Cl-exchanged β-Si$_{3}$N$_{4}$(0001) (6.0 NH$_{2}$ and 6.0 NH per nm², 4.0 NH$_{2}$→Cl exchanges per nm²), one impact of a neutral 25 eV Ar atom, incident along the normal, on a line that passes 1.45 Å from Cl 0.3 Å above the top and 1.65 Å from H 0.8 Å below the top, slab at 0 K, at the moment of the greatest force on the projectile
functional: PBEsol on r2SCAN geometries
remark: not checked against measurements; one trajectory, not a mean
potential energy referenced to the undisturbed surface and a distant projectile: 8.56 eV

Br-passivated 2×1 Si(100) surface with each dimer atom capped by a single Br, one impact of a neutral 25 eV Kr atom, incident along the normal, on a line that passes 0.93 Å from Br 2.1 Å above the top and 0.70 Å from Si at the top, slab at 0 K, at the moment of the greatest force on the projectile
functional: DFT-r2SCAN
remark: not checked against measurements; one trajectory, not a mean
potential energy referenced to the undisturbed surface and a distant projectile: 10.75 eV

freestanding monolayer h-BN, one impact of a neutral 5 eV H atom, incident along the normal, on a line that passes 0.71 Å from B at the top and 0.73 Å from N at the top, slab at 0 K, at the moment of the greatest force on the projectile
functional: PBEsol on r2SCAN geometries
remark: not checked against measurements; one trajectory, not a mean
potential energy referenced to the undisturbed surface and a distant projectile: 4.23 eV

fluorinated monoclinic HfO2(-111), with 18.3 F per nm², after adding 3.1 HF per nm², one impact of a neutral 25 eV Ar atom, incident along the normal, on a line that passes 1.60 Å from F 2.5 Å below the top and 0.76 Å from F 3.6 Å below the top, slab at 0 K, at the moment of the greatest force on the projectile
functional: DFT-r2SCAN
remark: not checked against measurements; one trajectory, not a mean
potential energy referenced to the undisturbed surface and a distant projectile: 9.07 eV

monolayer of WSe2, one impact of a neutral 35 eV Ar atom, incident along the normal, aimed at a point 0.1 Å from the middle of the widest gap between the top atoms, on a line that passes 1.81 Å from Se at the top and 1.94 Å from Se at the top, slab at 0 K, at the moment of the greatest force on the projectile
functional: RPBE on r2SCAN geometries
remark: not checked against measurements; one trajectory, not a mean
potential energy referenced to the undisturbed surface and a distant projectile: 13.11 eV

amorphous SiO$_{2}$ with a free OH surface concentration of 1.4 × 10¹⁴ cm⁻², one impact of a neutral 25 eV Ne atom, incident along the normal, aimed at a point 0.1 Å from the highest Si atom, on a line that passes 1.28 Å from O at the top and 1.96 Å from H 0.1 Å above the top, slab at 0 K, at the moment of the greatest force on the projectile
functional: RPBE on r2SCAN geometries
remark: not checked against measurements; one trajectory, not a mean; a learned potential made the glass
potential energy referenced to the undisturbed surface and a distant projectile: 13.94 eV

bare W(110) surface, one impact of a neutral 75 eV Ar atom, incident along the normal, aimed at a point 0.1 Å from the highest W atom, on a line that passes 0.10 Å from W at the top and 1.48 Å from W 2.1 Å below the top, slab at 0 K, at the moment of the greatest force on the projectile
functional: r2SCAN+rVV10 on r2SCAN geometries
remark: not checked against measurements; one trajectory, not a mean
potential energy referenced to the undisturbed surface and a distant projectile: 62.67 eV

bare Cu(111) surface, one impact of a neutral 50 eV Ar atom, incident at 55° from the normal, on a line that passes 1.26 Å from Cu at the top and 0.38 Å from Cu at the top, slab at 0 K, at the moment of the greatest force on the projectile
functional: RPBE on r2SCAN geometries
remark: not checked against measurements; one trajectory, not a mean
potential energy referenced to the undisturbed surface and a distant projectile: 14.24 eV